r²SCAN run on Ta2NbW (P4/mmm) finished: calculated band gap E_g = 0.00 eV
HSE06 run on MgZn2IrO6 (R3) finished: calculated band gap E_g = 1.57 eV
HSE06 run on TlAgFeBr4 (I-4) finished: calculated band gap E_g = 3.43 eV
HSE06 run on Rb3BaPu2O9 (Cm) finished: calculated band gap E_g = 2.44 eV
HSE06 run on Li6CaBr8 (Fm-3m) finished: calculated band gap E_g = 5.99 eV
HSE06 run on Sr3Fe2O4Cl2 (I4/mmm) finished: calculated band gap E_g = 3.42 eV
r²SCAN run on LuScN2 (R-3m) finished: calculated band gap E_g = 0.20 eV
GW (G0W0@r2SCAN) run on K2PbP4O12 (I-4) finished: calculated band gap E_g = 8.34 eV